formula  symmetry  case  method  result
La2AuGe  P4/mmm  neutral La-on-Au antisite, 32-atom cell, from the pure elements  MACE-MPA-0 (machine-learned potential)  E_f 1.81 eV
rhombohedral tantalum niobium tungsten carbide (Ta2NbWC3)  R3m  (11-20) surface plane, slab thickness = 6.2 Å  PBEsol  surface energy 3.51 J/m^2
hexagonal Ti6BP2  P-62m  (10-10) surface plane, slab thickness = 5.6 Å  HSE06  density of electronic states g(E) within roughly 0.2 eV on either side of the Fermi level 0.627 states/eV per atom
rhombohedral In5N4P  R3m  (11-20) surface plane, slab thickness = 7.2 Å  HSE06  IP 5.41 eV